compound, method, energy of formation [eV/atom]
double perovskite Ca2ScNbO6, r²SCAN, -3.42